Computed values

- SrAgAsO4 [Cmcm], on the lattice of CaAgAsO4: PBEsol+D3(BJ) theoretical smallest direct gap 2.386 eV
- InGa3PAs3 [Amm2]: EV93 theoretical smallest direct gap 0.561 eV